DFT results

Mg2ZnO3 in P-3m1, No. 164 was studied in PBE, where its lattice parameter a equals 3.028 Å, its c equals 7.394 Å, its theoretical density equals 4.581 g/cm³, its average distance from each atom to its closest neighbor equals 2.128 Å, its shortest bond length from Zn to its first coordination sphere equals 2.167 Å and its longest Zn–neighbour distance in the first coordination sphere equals 2.167 Å. PdCu5Sn2 in Pm (-1% uniaxial strain along [100]) was studied in SevenNet-0 (machine-learned potential), where its volume per atom equals 14.8 Å³/atom. Within r²SCAN, Ir2CoAl3 in C2/m, No. 12 (ε = +2.4% along [010], all other strain components zero) is found to have a highest spin moment of any atom of 0.968 μ_B. ZnSiO3 in Ibam, No. 72 (initial space group C2/c) was studied in AM05, where its relative energy vs. the Ibam polymorph equals 0.000 meV/atom. A sheet of HfSnS2Se2 was studied in BLYP, where its workfunction equals 5.77 eV. OsSnS in Pmn21, No. 31 was studied in PBEsol, where its volume per atom equals 17.9 Å³/atom. Within PBE+U, Sr3Co2O5 in Immm, No. 71 is found to have a highest spin moment of any atom of 2.550 μ_B. Within PBE, Zr5Al2C3 in R-3m, No. 166 is found to have a density of electronic states g(E) within roughly 0.2 eV on either side of the Fermi level of 0.278 states/eV per atom. Within PBE, Ru2CoCu in Pmmm, No. 47 (+3% biaxial strain in (001), no Poisson relaxation) (remark: doubtful) is found to have a computed E_g of 0.00 eV. Within r²SCAN, RuCoIrTiSi8 in Pmm2, No. 25 is found to have a computed E_g of 0.00 eV. Within PBE, KLiTa2S6 in R3, No. 146 is found to have a volume per atom of 21.6 Å³/atom. Rb2PdCl4 in P4/mmm (+0.8% biaxial strain in the (001) plane) was studied in PBE, where its computed E_g equals 1.54 eV.